DFT results

the gas-phase dissociative electron attachment e⁻ + TaCl(OEt) → Ta(OEt)⁻ + Cl was studied in CCSD(T)//ωB97X-D3(BJ) (remark: not checked against measurements; a ground state's spin is unsure), where its thermochemical threshold at 0 K equals 4.99 eV. Within CCSD(T)//ωB97X-D3(BJ), the gas-phase dissociative electron attachment e⁻ + MoH2Cl3 → MoHCl3 + H⁻ (remark: not checked against measurements) is found to have a thermochemical threshold at 0 K of 1.20 eV. Within r2SCAN-D4//ωB97X-D3(BJ), the gas-phase dissociative electron attachment e⁻ + Hf(MeCp)Me(OMe) → Hf(MeCp)(OMe) + CH3⁻ (remark: not checked against measurements) is found to have a thermochemical threshold at 0 K of 3.21 eV. Within B2GP-PLYP-D3(BJ)//ωB97X-D3(BJ), the gas-phase dissociative ionization e⁻ + Si(NMe2)(OMe)3 → Si(OMe)3 + NMe2⁺ + 2 e⁻ (remark: not checked against measurements; a ground state's spin is unsure; the ion is taken intact, though it has a lower isomer) is found to have a thermochemical threshold at 0 K of 13.17 eV.